DFT (r2SCAN) gives interstitial vanadium atom at a 30° Shockley partial dislocation in cubic Si (silicon) (Fd3̄m) (Burgers vector 1/6⟨112⟩, line along ⟨110⟩, glide plane (111), core structure: glide set, with its core atoms paired along the line, one defect per 15.4 Å of line) a distance between vanadium and its closest atom in the bulk, charge +1 of 2.47 angstrom, a Löwdin atomic charge on V in the bulk (q = +1) of 0.61 e and a Hirshfeld magnetic moment of V in the bulk in charge state +1 of 2.41 μB.